Relaxed structures from a DFT study of the reaction La-O-H* + TiCl4 → La-O-TiCl3* + HCl (next cycle's ligand exchange; following O-H* + LaCp3 → O-La(C5H5)2* + CpH and then O-La(C5H5)2* + H2O → O-La(C5H5)(OH)* + CpH and then O-La(C5H5)(OH)* + H2O → O-La(OH)2* + CpH; the grafted La is bonded to two O and two OH of the surface) on α-cristobalite SiO2(101) with 4.9 single silanols per nm²

They can include metastable forms, forms that only their symmetry keeps from distorting, and reference structures, such as a clean host or a free molecule. Many lattices were held, and may come from another functional. Learned potentials proposed many of the starting structures, and made any amorphous part.

A slab (4 Cl, 17 H, 1 La, 66 O, 32 Si and 1 Ti atoms), relaxed in r2SCAN+rVV10 with the first 40 atoms held:
121
Lattice="12.8567 0 0 -2.0524 12.6918 0 0 0 25" pbc="T T F"
H 7.08 2.814 6
H 3.353 5.987 6
H -0.375 9.16 6
H 8.755 12.333 6
H 1.73 0.184 6.474
H 10.859 3.357 6.474
H 7.132 6.53 6.474
H 3.405 9.703 6.474
O 5.86 1.102 7.332
O 2.133 4.275 7.332
O 11.262 7.448 7.332
O 7.535 10.621 7.332
Si 6.589 2.542 7.355
Si 2.862 5.715 7.355
Si -0.866 8.888 7.355
Si 8.264 12.061 7.355
Si 2.254 0.294 7.843
O 9.266 0.518 7.774
Si 11.383 3.467 7.843
O 5.539 3.691 7.774
Si 7.656 6.64 7.843
O 1.812 6.864 7.774
Si 3.929 9.813 7.843
O 10.942 10.037 7.774
O 0 2.816 7.898
O 9.129 5.989 7.898
O 5.402 9.162 7.898
O 1.675 12.335 7.898
Si 5.232 0.017 8.345
O 2.383 1.84 8.29
Si 1.505 3.19 8.345
O 11.512 5.013 8.29
Si 10.634 6.363 8.345
O 7.785 8.186 8.29
Si 6.907 9.536 8.345
O 4.058 11.358 8.29
O 7.806 2.577 8.414
O 4.078 5.75 8.414
O 0.351 8.923 8.414
O 9.48 12.096 8.414
Si 5.376 4.895 8.85
Si 1.652 8.065 8.849
Si 9.106 1.722 8.853
O 10.411 2.672 8.868
O 6.681 5.847 8.864
O 2.952 9.025 8.866
Si 10.776 11.236 8.852
O -0.771 12.186 8.868
O 5.297 0.616 9.845
O 1.516 3.795 9.845
O 10.682 7.005 9.821
O 6.925 10.189 9.822
O 5.154 4.33 10.34
O 1.469 7.478 10.34
O 10.532 10.66 10.341
O 8.903 1.172 10.364
O 9.2 5.329 11.181
O 5.471 8.504 11.213
Si 4.55 0.433 11.255
O 0.066 2.132 11.275
Si 0.868 3.546 11.306
Si 10.016 6.731 11.261
Si 6.271 9.906 11.262
O 1.689 11.722 11.254
O 3.604 1.692 11.526
O -0.144 4.76 11.647
O 8.987 7.936 11.585
O 5.243 11.116 11.623
Si 9.382 1.391 11.896
Si 5.652 4.531 11.867
Si 1.941 7.7 11.873
Si 11.021 10.836 11.874
O 7.12 3.877 12.036
O -0.361 10.193 12.038
O 10.829 0.738 12.149
O 3.415 7.1 12.126
O 2.049 9.278 12.226
O 9.486 2.943 12.32
Si 8.644 4.329 12.328
O 5.806 6.096 12.251
Si 1.164 10.619 12.321
O -1.711 12.392 12.281
Si 12.386 1.093 12.405
O 2.011 3.529 12.447
O 11.161 6.716 12.396
Si 4.963 7.467 12.365
O 7.424 9.916 12.392
O 5.684 0.391 12.454
Si 5.017 12.259 12.723
O 8.291 0.614 12.836
Si 3.375 2.716 12.793
O 4.613 3.775 12.832
Si -0.347 5.899 12.791
O 0.886 6.946 12.824
Si 8.738 9.031 12.752
O 9.999 10.042 12.845
O 8.841 5.159 13.709
O 5.188 8.185 13.813
O 1.378 11.333 13.767
O 12.548 1.746 13.882
O 3.296 1.879 14.141
O 8.385 8.279 14.148
H 0.588 1.856 14.223
H 8.697 7.366 14.239
H 6.081 8.103 14.183
O 4.718 11.62 14.211
O -0.445 5.266 14.271
H 4.853 10.669 14.332
H 11.94 4.435 14.387
H 8.866 4.649 14.539
H 1.225 10.956 14.675
H 7.698 1.383 15.024
La 4.672 0.449 15.184
O 6.891 1.562 15.53
Cl 9.266 3.11 16.011
Cl 6.451 4.979 16.055
O 1.655 11.484 16.268
Ti 7.082 2.998 16.772
H 1.339 11.049 17.063
Cl 4.863 2.319 17.379
Cl 7.702 2.926 18.88

A slab (4 Cl, 17 H, 1 La, 66 O, 32 Si and 1 Ti atoms), relaxed in r2SCAN+rVV10 with the first 40 atoms held:
121
Lattice="12.8567 0 0 -2.0524 12.6918 0 0 0 25" pbc="T T F"
H 7.08 2.814 6
H 3.353 5.987 6
H -0.375 9.16 6
H 8.755 12.333 6
H 1.73 0.184 6.474
H 10.859 3.357 6.474
H 7.132 6.53 6.474
H 3.405 9.703 6.474
O 5.86 1.102 7.332
O 2.133 4.275 7.332
O 11.262 7.448 7.332
O 7.535 10.621 7.332
Si 6.589 2.542 7.355
Si 2.862 5.715 7.355
Si -0.866 8.888 7.355
Si 8.264 12.061 7.355
Si 2.254 0.294 7.843
O 9.266 0.518 7.774
Si 11.383 3.467 7.843
O 5.539 3.691 7.774
Si 7.656 6.64 7.843
O 1.812 6.864 7.774
Si 3.929 9.813 7.843
O 10.942 10.037 7.774
O 0 2.816 7.898
O 9.129 5.989 7.898
O 5.402 9.162 7.898
O 1.675 12.335 7.898
Si 5.232 0.017 8.345
O 2.383 1.84 8.29
Si 1.505 3.19 8.345
O 11.512 5.013 8.29
Si 10.634 6.363 8.345
O 7.785 8.186 8.29
Si 6.907 9.536 8.345
O 4.058 11.358 8.29
O 7.806 2.577 8.414
O 4.078 5.75 8.414
O 0.351 8.923 8.414
O 9.48 12.096 8.414
Si 9.108 1.722 8.848
O 10.408 2.677 8.866
Si 5.376 4.894 8.85
O 6.681 5.848 8.864
Si 1.651 8.064 8.85
O 2.951 9.025 8.867
Si 10.777 11.238 8.852
O -0.77 12.186 8.868
O 5.294 0.613 9.846
O 1.527 3.813 9.834
O 10.667 6.988 9.831
O 6.9 10.188 9.828
O 8.929 1.137 10.343
O 5.157 4.324 10.339
O 1.462 7.481 10.342
O 10.543 10.67 10.347
O 0.057 2.143 11.232
O 9.144 5.381 11.248
O 5.461 8.507 11.233
Si 4.545 0.437 11.256
Si 0.857 3.557 11.28
Si 10.003 6.753 11.28
Si 6.253 9.914 11.277
O 1.696 11.718 11.269
O 3.581 1.688 11.511
O -0.159 4.768 11.613
O 9.007 7.988 11.592
O 5.218 11.112 11.667
Si 9.399 1.389 11.873
Si 5.647 4.522 11.87
Si 1.93 7.689 11.877
Si 11.028 10.861 11.879
O 7.11 3.865 12.054
O 3.405 7.089 12.124
O -0.362 10.205 12.061
O 10.848 0.749 12.162
O 9.51 2.955 12.224
O 5.798 6.09 12.247
O 2.037 9.266 12.242
Si 1.169 10.616 12.334
O -1.683 12.42 12.272
Si 12.403 1.116 12.385
O 1.991 3.541 12.432
Si 8.635 4.309 12.351
O 11.154 6.728 12.412
Si 4.952 7.457 12.374
O 7.415 9.938 12.398
O 5.674 0.415 12.458
Si 5.017 12.296 12.733
O 8.297 0.63 12.794
Si 3.35 2.718 12.773
O 4.593 3.766 12.82
Si -0.364 5.883 12.779
O 0.873 6.929 12.823
Si 8.739 9.074 12.761
O 9.992 10.096 12.856
O -0.229 1.806 13.844
O 8.837 5.018 13.798
O 5.166 8.161 13.829
O 1.398 11.332 13.783
O 3.246 1.879 14.12
H 0.679 1.801 14.177
O -0.516 5.193 14.231
H 6.037 8.034 14.232
O 8.397 8.33 14.163
H -0.549 4.23 14.274
H 8.77 7.45 14.31
O 4.711 11.725 14.251
H 9.052 4.43 14.537
H 4.937 10.808 14.452
H 1.241 10.935 14.672
La 4.663 0.497 15.176
Cl 9.489 2.292 15.544
H 8.19 2.102 15.596
O 6.43 2.105 15.772
Cl 5.8 5.264 15.787
O 1.709 11.563 16.332
Ti 5.942 3.331 16.848
H 1.362 11.161 17.131
Cl 3.937 2.476 17.447
Cl 7.329 3.43 18.553

A slab (4 Cl, 17 H, 1 La, 66 O, 32 Si and 1 Ti atoms), relaxed in r2SCAN+rVV10 with the first 40 atoms held:
121
Lattice="12.8567 0 0 -2.0524 12.6918 0 0 0 25" pbc="T T F"
H 7.08 2.814 6
H 3.353 5.987 6
H -0.375 9.16 6
H 8.755 12.333 6
H 1.73 0.184 6.474
H 10.859 3.357 6.474
H 7.132 6.53 6.474
H 3.405 9.703 6.474
O 5.86 1.102 7.332
O 2.133 4.275 7.332
O 11.262 7.448 7.332
O 7.535 10.621 7.332
Si 6.589 2.542 7.355
Si 2.862 5.715 7.355
Si -0.866 8.888 7.355
Si 8.264 12.061 7.355
Si 2.254 0.294 7.843
O 9.266 0.518 7.774
Si 11.383 3.467 7.843
O 5.539 3.691 7.774
Si 7.656 6.64 7.843
O 1.812 6.864 7.774
Si 3.929 9.813 7.843
O 10.942 10.037 7.774
O 0 2.816 7.898
O 9.129 5.989 7.898
O 5.402 9.162 7.898
O 1.675 12.335 7.898
Si 5.232 0.017 8.345
O 2.383 1.84 8.29
Si 1.505 3.19 8.345
O 11.512 5.013 8.29
Si 10.634 6.363 8.345
O 7.785 8.186 8.29
Si 6.907 9.536 8.345
O 4.058 11.358 8.29
O 7.806 2.577 8.414
O 4.078 5.75 8.414
O 0.351 8.923 8.414
O 9.48 12.096 8.414
Si 9.108 1.724 8.849
Si 5.375 4.894 8.842
O 10.411 2.675 8.866
O 6.68 5.845 8.867
Si 1.651 8.064 8.85
O 2.952 9.024 8.866
Si 10.777 11.236 8.854
O -0.771 12.187 8.867
O 5.303 0.619 9.841
O 1.534 3.814 9.835
O 10.687 7.002 9.823
O 6.889 10.18 9.833
O 5.144 4.294 10.322
O 1.463 7.468 10.337
O 10.548 10.662 10.346
O 8.924 1.172 10.356
O 9.229 5.333 11.214
O 1.715 11.69 11.239
Si 4.566 0.405 11.251
O 0.154 2.122 11.28
Si 0.919 3.554 11.305
Si 10.042 6.735 11.275
O 5.491 8.505 11.282
Si 6.275 9.916 11.303
O 3.601 1.655 11.524
O 9.017 7.939 11.606
O -0.114 4.742 11.663
O 5.255 11.117 11.712
Si 5.697 4.506 11.82
Si 9.436 1.387 11.878
Si 1.963 7.676 11.864
Si 11.055 10.828 11.875
O 7.165 3.854 11.987
O -0.333 10.169 12.033
O 10.892 0.741 12.104
O 3.431 7.051 12.082
O 5.825 6.061 12.205
O 2.081 9.253 12.213
O 9.547 2.939 12.308
Si 8.682 4.306 12.336
Si 1.195 10.59 12.309
O -1.653 12.383 12.284
O 5.688 0.37 12.447
Si 12.444 1.085 12.395
O 2.095 3.573 12.418
O 11.195 6.715 12.4
Si 4.97 7.425 12.385
O 7.466 9.933 12.393
O 8.359 0.618 12.815
Si 3.398 2.683 12.784
O 4.716 3.688 12.832
Si -0.321 5.888 12.8
O 0.913 6.933 12.829
Si 8.767 9.042 12.766
Si 5.049 12.314 12.767
O 10.035 10.047 12.855
O 8.834 5.097 13.743
O 1.414 11.306 13.76
O -0.264 1.743 13.873
O 5.135 8.023 13.876
H 5.749 3.006 14.001
O 3.309 1.881 14.146
O 8.423 8.308 14.172
H 0.624 1.782 14.251
O -0.44 5.249 14.276
H 8.743 7.403 14.286
H 6.021 8.031 14.261
O 4.739 11.803 14.3
H 12.073 4.354 14.361
O 6.257 2.45 14.649
H 8.822 4.617 14.587
H 1.073 10.988 14.631
H 5.455 11.836 14.947
La 4.625 0.401 15.259
Cl 6.163 5.213 15.964
Ti 6.658 3.063 16.285
O 1.303 11.664 16.307
Cl 8.879 3.437 16.515
Cl 7.102 0.746 16.942
H 0.876 11.266 17.068
Cl 4.647 2.677 17.361

A slab (4 Cl, 17 H, 1 La, 66 O, 32 Si and 1 Ti atoms), relaxed in r2SCAN+rVV10 with the first 40 atoms held:
121
Lattice="12.8567 0 0 -2.0524 12.6918 0 0 0 25" pbc="T T F"
H 7.08 2.814 6
H 3.353 5.987 6
H -0.375 9.16 6
H 8.755 12.333 6
H 1.73 0.184 6.474
H 10.859 3.357 6.474
H 7.132 6.53 6.474
H 3.405 9.703 6.474
O 5.86 1.102 7.332
O 2.133 4.275 7.332
O 11.262 7.448 7.332
O 7.535 10.621 7.332
Si 6.589 2.542 7.355
Si 2.862 5.715 7.355
Si -0.866 8.888 7.355
Si 8.264 12.061 7.355
Si 2.254 0.294 7.843
O 9.266 0.518 7.774
Si 11.383 3.467 7.843
O 5.539 3.691 7.774
Si 7.656 6.64 7.843
O 1.812 6.864 7.774
Si 3.929 9.813 7.843
O 10.942 10.037 7.774
O 0 2.816 7.898
O 9.129 5.989 7.898
O 5.402 9.162 7.898
O 1.675 12.335 7.898
Si 5.232 0.017 8.345
O 2.383 1.84 8.29
Si 1.505 3.19 8.345
O 11.512 5.013 8.29
Si 10.634 6.363 8.345
O 7.785 8.186 8.29
Si 6.907 9.536 8.345
O 4.058 11.358 8.29
O 7.806 2.577 8.414
O 4.078 5.75 8.414
O 0.351 8.923 8.414
O 9.48 12.096 8.414
Si 9.109 1.723 8.849
Si 5.376 4.893 8.844
O 10.409 2.677 8.865
O 6.679 5.848 8.864
Si 1.652 8.063 8.851
O 2.951 9.025 8.866
Si 10.776 11.237 8.852
O -0.771 12.185 8.868
O 5.287 0.626 9.845
O 1.536 3.813 9.833
O 10.677 7.002 9.823
O 6.893 10.177 9.833
O 5.157 4.286 10.318
O 1.466 7.465 10.337
O 10.533 10.669 10.345
O 8.938 1.155 10.353
O 0.089 2.135 11.238
O 9.135 5.393 11.203
O 1.712 11.693 11.232
Si 4.547 0.418 11.258
Si 0.878 3.555 11.283
Si 10.002 6.763 11.265
O 5.447 8.54 11.287
Si 6.258 9.935 11.295
O 3.581 1.658 11.566
O -0.151 4.756 11.615
O 9.009 7.996 11.583
O 5.26 11.164 11.673
Si 5.654 4.515 11.838
Si 9.42 1.42 11.877
Si 1.935 7.674 11.873
Si 11.034 10.851 11.873
O 7.118 3.849 12.043
O -0.357 10.19 12.029
O 3.407 7.064 12.121
O 10.864 0.774 12.168
O 9.53 2.989 12.233
O 5.814 6.085 12.17
O 2.042 9.253 12.219
Si 8.638 4.336 12.321
Si 1.173 10.601 12.304
O -1.675 12.409 12.27
Si 12.428 1.113 12.391
O 2.018 3.554 12.429
O 11.147 6.716 12.4
Si 4.953 7.439 12.384
O 7.432 9.952 12.405
O 5.667 0.383 12.47
O 8.309 0.687 12.813
Si 3.367 2.728 12.8
O 4.622 3.768 12.819
Si -0.37 5.875 12.773
O 0.869 6.92 12.816
Si 8.748 9.075 12.761
Si 5.041 12.327 12.759
O 10.008 10.087 12.861
O 1.393 11.328 13.742
O -0.194 1.798 13.848
O 8.779 5.085 13.758
O 5.156 8.021 13.88
H 0.702 1.754 14.208
O 3.271 1.952 14.184
O -0.564 5.189 14.222
H 6.062 8.088 14.209
O 8.403 8.317 14.155
H -0.51 4.229 14.286
H 8.759 7.426 14.276
O 4.738 11.78 14.277
H 9.107 4.551 14.499
H 7.046 2.495 14.582
H 1.026 11.079 14.637
H 5.481 11.628 14.887
La 4.624 0.437 15.158
O 6.706 1.994 15.337
Cl 9.608 2.614 15.521
O 1.194 11.757 16.191
Cl 6.914 12.278 16.584
Ti 7.948 1.583 16.698
H 0.917 11.36 17.019
Cl 6.019 0.524 17.689
Cl 8.206 2.827 18.488

A slab (4 Cl, 17 H, 1 La, 66 O, 32 Si and 1 Ti atoms), relaxed in r2SCAN+rVV10 with the first 40 atoms held:
121
Lattice="12.8567 0 0 -2.0524 12.6918 0 0 0 25" pbc="T T F"
H 7.08 2.814 6
H 3.353 5.987 6
H -0.375 9.16 6
H 8.755 12.333 6
H 1.73 0.184 6.474
H 10.859 3.357 6.474
H 7.132 6.53 6.474
H 3.405 9.703 6.474
O 5.86 1.102 7.332
O 2.133 4.275 7.332
O 11.262 7.448 7.332
O 7.535 10.621 7.332
Si 6.589 2.542 7.355
Si 2.862 5.715 7.355
Si -0.866 8.888 7.355
Si 8.264 12.061 7.355
Si 2.254 0.294 7.843
O 9.266 0.518 7.774
Si 11.383 3.467 7.843
O 5.539 3.691 7.774
Si 7.656 6.64 7.843
O 1.812 6.864 7.774
Si 3.929 9.813 7.843
O 10.942 10.037 7.774
O 0 2.816 7.898
O 9.129 5.989 7.898
O 5.402 9.162 7.898
O 1.675 12.335 7.898
Si 5.232 0.017 8.345
O 2.383 1.84 8.29
Si 1.505 3.19 8.345
O 11.512 5.013 8.29
Si 10.634 6.363 8.345
O 7.785 8.186 8.29
Si 6.907 9.536 8.345
O 4.058 11.358 8.29
O 7.806 2.577 8.414
O 4.078 5.75 8.414
O 0.351 8.923 8.414
O 9.48 12.096 8.414
Si 9.107 1.721 8.846
Si 5.383 4.894 8.847
Si 1.65 8.061 8.847
Si 10.775 11.238 8.849
O 10.411 2.673 8.866
O 6.679 5.856 8.86
O 2.947 9.026 8.867
O -0.771 12.186 8.869
O 1.528 3.783 9.85
O 10.675 7.033 9.81
O 6.877 10.204 9.823
O 5.284 0.607 9.85
O 8.909 1.143 10.339
O 5.236 4.298 10.334
O 1.456 7.428 10.319
O 10.529 10.663 10.336
O 9.251 5.342 11.194
Si 4.58 0.481 11.288
Si 0.921 3.576 11.332
Si 10.01 6.77 11.251
O 5.425 8.587 11.272
Si 6.246 9.976 11.293
O 0.127 2.162 11.382
O 1.684 11.787 11.361
O 3.65 1.76 11.546
O -0.097 4.797 11.638
O 8.968 7.951 11.597
O 5.25 11.19 11.71
Si 5.738 4.58 11.85
Si 1.969 7.664 11.835
Si 9.43 1.377 11.853
Si 11.039 10.823 11.861
O -0.345 10.16 11.982
O 10.873 0.686 12.069
O 7.2 3.938 12.117
O 5.882 6.16 12.135
O 3.431 7.043 12.079
O 2.086 9.257 12.104
O 9.601 2.94 12.212
Si 8.75 4.31 12.345
Si 1.179 10.568 12.281
O -1.661 12.374 12.286
Si 12.41 1.063 12.416
O 11.175 6.788 12.373
Si 4.964 7.471 12.363
O 7.44 9.962 12.379
O 5.694 0.433 12.488
O 2.078 3.619 12.458
O 8.341 0.688 12.829
Si 3.452 2.811 12.8
O 4.671 3.883 12.823
Si -0.355 5.945 12.752
O 0.911 6.952 12.832
Si 8.732 9.065 12.752
O 10.021 10.041 12.835
Si 5.054 12.343 12.82
O 8.995 4.995 13.803
O 1.342 11.072 13.847
O -0.267 1.686 13.914
O 5.097 8.04 13.868
H 9.906 4.968 14.133
O 3.416 2.01 14.168
O -0.725 5.27 14.189
H 5.981 8.212 14.216
O 8.369 8.352 14.164
H 8.732 7.475 14.336
O 4.799 11.752 14.31
H -0.185 4.532 14.49
H 0.872 10.491 14.48
H 12.177 1.154 14.619
H 5.001 12.363 15.073
La 4.447 0.314 15.178
H 1.441 0.93 15.182
Cl -0.868 9.607 15.609
O 1.92 0.335 15.786
Cl 9.881 12.126 15.973
O 6.357 0.849 16.123
Ti -0.874 11.588 16.68
H 6.945 1.26 16.758
Cl 1.491 11.183 17.226
Cl -1.345 11.689 18.822

A slab (4 Cl, 17 H, 1 La, 66 O, 32 Si and 1 Ti atoms), relaxed in r2SCAN+rVV10 with the first 40 atoms held:
121
Lattice="12.8567 0 0 -2.0524 12.6918 0 0 0 25" pbc="T T F"
H 7.08 2.814 6
H 3.353 5.987 6
H -0.375 9.16 6
H 8.755 12.333 6
H 1.73 0.184 6.474
H 10.859 3.357 6.474
H 7.132 6.53 6.474
H 3.405 9.703 6.474
O 5.86 1.102 7.332
O 2.133 4.275 7.332
O 11.262 7.448 7.332
O 7.535 10.621 7.332
Si 6.589 2.542 7.355
Si 2.862 5.715 7.355
Si -0.866 8.888 7.355
Si 8.264 12.061 7.355
Si 2.254 0.294 7.843
O 9.266 0.518 7.774
Si 11.383 3.467 7.843
O 5.539 3.691 7.774
Si 7.656 6.64 7.843
O 1.812 6.864 7.774
Si 3.929 9.813 7.843
O 10.942 10.037 7.774
O 0 2.816 7.898
O 9.129 5.989 7.898
O 5.402 9.162 7.898
O 1.675 12.335 7.898
Si 5.232 0.017 8.345
O 2.383 1.84 8.29
Si 1.505 3.19 8.345
O 11.512 5.013 8.29
Si 10.634 6.363 8.345
O 7.785 8.186 8.29
Si 6.907 9.536 8.345
O 4.058 11.358 8.29
O 7.806 2.577 8.414
O 4.078 5.75 8.414
O 0.351 8.923 8.414
O 9.48 12.096 8.414
Si 9.109 1.723 8.847
Si 1.651 8.063 8.849
Si 10.776 11.237 8.849
O 10.41 2.676 8.867
Si 5.377 4.892 8.85
O 6.679 5.848 8.865
O 2.951 9.026 8.867
O -0.771 12.186 8.868
O 5.301 0.62 9.843
O 1.512 3.81 9.838
O 10.679 7.025 9.813
O 6.891 10.184 9.832
O 8.924 1.153 10.346
O 5.177 4.295 10.337
O 1.47 7.461 10.334
O 10.538 10.649 10.334
O 9.229 5.342 11.177
Si 4.556 0.438 11.254
O 0.106 2.158 11.313
Si 0.886 3.582 11.311
Si 10.02 6.756 11.256
O 5.473 8.528 11.286
Si 6.267 9.933 11.298
O 1.696 11.727 11.255
O 3.614 1.702 11.524
O 8.988 7.955 11.593
O -0.128 4.793 11.655
O 5.254 11.144 11.696
Si 9.434 1.394 11.864
Si 5.688 4.514 11.857
Si 1.964 7.686 11.86
Si 11.045 10.837 11.858
O -0.344 10.171 12.019
O 10.874 0.724 12.115
O 7.159 3.869 12.06
O 3.43 7.066 12.104
O 9.558 2.955 12.242
O 5.834 6.083 12.203
O 2.08 9.271 12.18
O -1.656 12.395 12.243
Si 8.693 4.32 12.314
Si 1.18 10.596 12.292
Si 12.425 1.086 12.409
O 2.061 3.596 12.421
O 11.169 6.756 12.387
Si 4.973 7.438 12.389
O 7.448 9.95 12.4
O 5.674 0.388 12.462
O 8.335 0.659 12.809
Si 3.384 2.731 12.785
Si -0.344 5.937 12.793
O 0.909 6.959 12.833
Si 8.756 9.061 12.754
O 10.027 10.061 12.844
Si 5.044 12.335 12.755
O 4.663 3.76 12.855
O 8.941 5.115 13.707
O 1.386 11.278 13.765
O 12.558 1.674 13.91
O 5.155 8.033 13.883
O 3.261 1.912 14.137
H 0.586 1.863 14.247
O 8.414 8.338 14.167
O -0.475 5.322 14.279
H 8.829 7.481 14.331
H 6.048 8.038 14.251
O 4.731 11.83 14.29
H 11.607 4.785 14.471
H 8.427 4.88 14.498
H 0.954 10.986 14.595
H 5.458 11.686 14.905
H 5.339 3.372 15.065
La 4.587 0.408 15.196
O 5.659 2.632 15.604
Cl 9.124 2.506 15.901
Cl 7.031 5.118 16.131
O 1.177 11.842 16.325
Ti 7.124 2.904 16.753
H 0.699 11.549 17.103
Cl 6.735 0.552 17.212
Cl 7.01 3.352 18.901

A slab (17 H, 1 La, 66 O and 32 Si atoms), relaxed in r2SCAN+rVV10 with the first 40 atoms held:
116
Lattice="12.8567 0 0 -2.0524 12.6918 0 0 0 25" pbc="T T F"
H 7.08 2.814 6
H 3.353 5.987 6
H -0.375 9.16 6
H 8.755 12.333 6
H 1.73 0.184 6.474
H 10.859 3.357 6.474
H 7.132 6.53 6.474
H 3.405 9.703 6.474
O 5.86 1.102 7.332
O 2.133 4.275 7.332
O 11.262 7.448 7.332
O 7.535 10.621 7.332
Si 6.589 2.542 7.355
Si 2.862 5.715 7.355
Si -0.866 8.888 7.355
Si 8.264 12.061 7.355
Si 2.254 0.294 7.843
O 9.266 0.518 7.774
Si 11.383 3.467 7.843
O 5.539 3.691 7.774
Si 7.656 6.64 7.843
O 1.812 6.864 7.774
Si 3.929 9.813 7.843
O 10.942 10.037 7.774
O 0 2.816 7.898
O 9.129 5.989 7.898
O 5.402 9.162 7.898
O 1.675 12.335 7.898
Si 5.232 0.017 8.345
O 2.383 1.84 8.29
Si 1.505 3.19 8.345
O 11.512 5.013 8.29
Si 10.634 6.363 8.345
O 7.785 8.186 8.29
Si 6.907 9.536 8.345
O 4.058 11.358 8.29
O 7.806 2.577 8.414
O 4.078 5.75 8.414
O 0.351 8.923 8.414
O 9.48 12.096 8.414
Si 10.776 11.236 8.85
Si 9.11 1.722 8.85
O 10.409 2.679 8.866
Si 5.379 4.894 8.853
O 6.681 5.851 8.864
Si 1.65 8.064 8.853
O 2.953 9.022 8.867
O -0.773 12.186 8.868
O 5.269 0.622 9.845
O 1.532 3.814 9.833
O 10.662 7.01 9.82
O 6.905 10.19 9.824
O 1.456 7.481 10.347
O 10.524 10.65 10.332
O 8.941 1.149 10.353
O 5.194 4.328 10.351
O 0.074 2.14 11.242
O 9.18 5.341 11.204
O 5.442 8.518 11.222
Si 4.537 0.433 11.269
Si 0.867 3.558 11.279
Si 9.976 6.752 11.251
Si 6.24 9.924 11.263
O 1.704 11.705 11.268
O 3.572 1.679 11.561
O -0.165 4.767 11.593
O 8.952 7.956 11.579
O 5.212 11.125 11.639
Si 9.408 1.383 11.888
Si 5.647 4.544 11.892
Si 1.913 7.692 11.887
Si 11.027 10.832 11.859
O -0.365 10.178 12.019
O 7.123 3.932 12.143
O 3.389 7.093 12.142
O 10.865 0.764 12.186
O -1.686 12.391 12.245
O 9.508 2.946 12.267
O 5.781 6.115 12.262
O 2.017 9.259 12.263
O 5.691 0.43 12.448
Si 12.432 1.1 12.39
O 1.995 3.573 12.432
Si 8.668 4.322 12.365
O 11.128 6.752 12.387
Si 4.933 7.482 12.372
O 7.4 9.941 12.388
Si 1.152 10.621 12.352
Si -0.402 5.89 12.736
Si 8.717 9.063 12.739
Si 5.017 12.291 12.729
O 8.313 0.612 12.806
Si 3.341 2.729 12.812
O 4.592 3.779 12.829
O 0.862 6.897 12.827
O 9.988 10.06 12.833
O 8.908 5.038 13.813
O 5.155 8.198 13.823
O 1.335 11.341 13.776
O -0.144 1.755 13.854
O 8.362 8.321 14.145
H 0.778 1.714 14.154
O 3.203 1.945 14.18
H 9.813 4.977 14.156
O -0.757 5.176 14.157
H 6.06 8.158 14.166
O 4.716 11.683 14.228
H -0.333 4.33 14.346
H 8.684 7.417 14.257
H 4.844 10.736 14.369
H 1.193 11.053 14.749
La 4.674 0.494 15.221
O 1.493 11.482 16.204
O 5.919 1.604 16.545
H 1.242 10.985 16.983
H 6.482 2.135 17.109

A slab (3 Cl, 16 H, 1 La, 66 O, 32 Si and 1 Ti atoms), relaxed in r2SCAN+rVV10 with the first 40 atoms held:
119
Lattice="12.8567 0 0 -2.0524 12.6918 0 0 0 25" pbc="T T F"
H 7.08 2.814 6
H 3.353 5.987 6
H -0.375 9.16 6
H 8.755 12.333 6
H 1.73 0.184 6.474
H 10.859 3.357 6.474
H 7.132 6.53 6.474
H 3.405 9.703 6.474
O 5.86 1.102 7.332
O 2.133 4.275 7.332
O 11.262 7.448 7.332
O 7.535 10.621 7.332
Si 6.589 2.542 7.355
Si 2.862 5.715 7.355
Si -0.866 8.888 7.355
Si 8.264 12.061 7.355
Si 2.254 0.294 7.843
O 9.266 0.518 7.774
Si 11.383 3.467 7.843
O 5.539 3.691 7.774
Si 7.656 6.64 7.843
O 1.812 6.864 7.774
Si 3.929 9.813 7.843
O 10.942 10.037 7.774
O 0 2.816 7.898
O 9.129 5.989 7.898
O 5.402 9.162 7.898
O 1.675 12.335 7.898
Si 5.232 0.017 8.345
O 2.383 1.84 8.29
Si 1.505 3.19 8.345
O 11.512 5.013 8.29
Si 10.634 6.363 8.345
O 7.785 8.186 8.29
Si 6.907 9.536 8.345
O 4.058 11.358 8.29
O 7.806 2.577 8.414
O 4.078 5.75 8.414
O 0.351 8.923 8.414
O 9.48 12.096 8.414
Si 9.109 1.725 8.848
Si 5.375 4.892 8.845
O 10.411 2.676 8.866
O 6.68 5.845 8.865
Si 1.652 8.064 8.851
O 2.952 9.026 8.866
Si 10.777 11.237 8.852
O -0.771 12.187 8.867
O 5.29 0.618 9.847
O 1.533 3.814 9.835
O 10.674 6.983 9.833
O 6.899 10.181 9.83
O 5.142 4.285 10.315
O 1.468 7.474 10.34
O 10.548 10.661 10.344
O 8.926 1.176 10.354
O 0.11 2.12 11.239
O 1.704 11.685 11.238
Si 4.555 0.402 11.259
Si 0.886 3.547 11.289
O 9.212 5.323 11.254
Si 10.028 6.723 11.286
O 5.488 8.491 11.255
Si 6.265 9.905 11.288
O 3.594 1.643 11.572
O -0.145 4.742 11.635
O 9.011 7.938 11.608
O 5.232 11.099 11.677
Si 5.667 4.488 11.831
Si 9.421 1.38 11.881
Si 1.96 7.67 11.872
Si 11.044 10.835 11.875
O 7.131 3.818 11.981
O -0.346 10.174 12.048
O 10.878 0.738 12.118
O 3.432 7.056 12.099
O 5.835 6.054 12.183
O 2.062 9.246 12.239
O 9.515 2.926 12.337
Si 1.184 10.589 12.313
O -1.662 12.392 12.278
Si 12.43 1.093 12.378
O 2.028 3.541 12.43
Si 8.632 4.286 12.353
O 11.182 6.712 12.414
Si 4.981 7.413 12.368
O 7.441 9.925 12.395
O 5.676 0.341 12.465
O 8.349 0.581 12.795
Si 3.378 2.718 12.799
O 4.631 3.754 12.817
Si -0.332 5.875 12.789
O 0.907 6.914 12.824
Si 8.755 9.047 12.76
Si 5.045 12.277 12.755
O 10.015 10.06 12.85
O -0.252 1.774 13.845
O 8.746 5.075 13.769
O 1.408 11.328 13.755
O 5.175 8.018 13.857
H 0.649 1.835 14.19
O 3.269 1.936 14.182
H 6.081 8.095 14.185
O 8.413 8.313 14.169
H 12.109 4.298 14.312
O -0.446 5.21 14.256
H 8.754 7.415 14.282
O 4.76 11.728 14.281
H 8.593 4.612 14.605
H 1.149 10.982 14.641
H 5.533 11.705 14.87
La 4.679 0.474 15.123
O 6.731 1.897 15.072
Cl 9.11 0.206 16.254
O 1.509 11.708 16.313
Ti 7.636 1.879 16.462
Cl 8.551 3.893 16.805
H 1.261 11.275 17.132
Cl 6.01 1.179 17.884
